First-principles data

At the DFT (r2SCAN) level, a nanosheet of ordered Hf0.6Zr0.4S2 (+1.5% uniaxial strain along a shortest lattice vector, other dimensions held) shows a conduction band minimum below the vacuum level of 5.14 eV. According to PET-OMat-S (machine-learned potential), InS2SbTe (Imm2, orthorhombic) has an E_form of -0.16 eV/atom. According to EAM (force field), Co9Ta2Ti (P4/mmm, tetragonal) (at 5 GPa) has a cell volume per atom of 12.1 Å³/atom. According to DFT (PBEsol), PtCo2Al6 (P4/mmm) (at 6 GPa) has a N(E) within ~0.2 eV of EF of 0.492 states/eV per atom. At the DFT-LDA level, NbS2 (R-3m) shows a computed band-gap energy of 0.00 eV. Experimentally, NbS2 (2H, P63/mmc) has a band gap of 0 eV (a metal, no gap). At the HSE06@PBE level, rock-salt ClRb shows a computed band-gap energy of 6.23 eV. When it is measured, the band gap is 8.2 eV (rocksalt, 80 K, direct, Γ15(3/2)-Γ1 interband threshold, optical absorption). According to DFT (PBEsol), ordered Hf0.5Zr0.5SnO4 (P-4m2, tetragonal) (remark: without LO-TO splitting) has a highest-frequency Γ mode without LO–TO splitting of 706 cm⁻¹. According to SevenNet-l3i5 (machine-learned potential), As5O9Tl3 (P31m, trigonal) has a cell volume per atom of 22.6 Å³/atom. At the DFT (PBEsol) level, AsFSn (F-43m, cubic) shows a cell volume per atom of 19.2 Å³/atom. According to DFT (PBEsol), TiNbSi4 (F222) (-0.75% biaxial strain in the (001) plane) has a unit-cell edge length a of 4.741 Å, a cell length b of 8.183 Å, a c-axis length of 8.608 Å, a theoretical density of 5.034 g/cm³, a mean nearest-neighbor separation of 2.535 Å and a shortest Ti–neighbor distance in the first coordination shell of 2.560 Å. According to DFT (PBE), HfSn3O8 (Pm) (+0.8% uniaxial strain along [100]) has a strain energy Es of 0.038 meV atom⁻¹ and a σ (uniaxial, tension positive) of 0.082 GPa. At the DFT (r2SCAN) level, NbW (I41/amd) (remark: doubtful: it includes the strain energy of another functional's geometry) shows an E_form of -0.01 eV/atom. According to DFT (r2SCAN), ordered Ca0.5Sr0.5TiO3 (Amm2, orthorhombic) (-2% biaxial strain in the (001) plane) has an electron effective mass m* of 0.66 m₀. At the DFT (PBE) level, BiLa2 (I4/mmm, tetragonal) shows a N(E) within ~0.2 eV of EF of 1.326 states/eV per atom. At the DFT (PBEsol) level, Ta6O (C2/m) shows a computed band-gap energy of 0.00 eV. According to MACE-MPA-0 (machine-learned potential), BaO2SnTe (P4/mmm, tetragonal) has a wavenumber of the lowest-lying optical phonon at the Brillouin zone centre (negative if imaginary) of -111.6 cm⁻¹. At the HSE06+D3(BJ) level, ordered Hf0.25Zr0.25Ti0.5O2 (Pm, monoclinic) shows a computed band-gap energy of 4.39 eV. According to DFT (PBEsol), BiSbTe3 (C2, monoclinic) has a unit-cell edge length a of 11.12 Å, a cell length b of 7.897 Å, a c-axis length of 7.671 Å, a theoretical density of 7.381 g/cm³, a mean nearest-neighbor separation of 2.928 Å and a cell angle beta (conventional cell) of 107.6 degrees. According to vdW-DF-C09, SnPbO2 (Cmc21) (+3% biaxial strain in the (001) plane) has an electron effective mass m* of 0.23 m₀. According to PET-OMat-S (machine-learned potential), N5Sc3Y2 (R-3m, rhombohedral) has an E_form of -1.85 eV/atom. According to revPBE, ordered Hf0.25Ti0.75Si0.75Ge0.25 (Pm, monoclinic) (+2% uniaxial strain along [001]) has a N(E) within ~0.2 eV of EF of 0.328 states/eV per atom. According to vdW-DF-cx, ordered InP0.5Sb0.5 (R3m, rhombohedral) (+1.5% uniaxial strain along [0001]) has a N(E) within ~0.2 eV of EF of 0.052 states/eV per atom, a strain energy Es of 1.676 meV atom⁻¹ and a σ (uniaxial, tension positive) of 1.164 GPa. According to DFT (PBEsol), wurtzite CSi (started as wurtzite) has an E_form of -0.27 eV/atom. In the lab, CSi (phase not stated) shows a formation enthalpy of -65.3 kJ/mol, or -0.338 eV/atom (298 K, marked uncertain). At the DFT (PBE) level, MoSi4Zr (P2, monoclinic) (-0.8% uniaxial strain along [001]) shows a N(E) within ~0.4 eV of EF of 0.316 states/eV per atom, a strain energy Es of 0.789 meV atom⁻¹ and a σ (uniaxial, tension positive) of -2.042 GPa.